A freestanding sheet of PtTe$_2$ (platinum ditelluride) was studied in PBE, where its lattice constant a equals 4.014 Å and its height between the outermost atoms equals 2.777 Å.
The (001) surface of TaB (Cmcm) (4.7 Å film) was studied in PBEsol, where its mean distance to the nearest neighbour equals 2.065 Å, its distance between the film's outermost nuclei equals 2.999 Å and its shortest distance between two atoms equals 1.804 Å.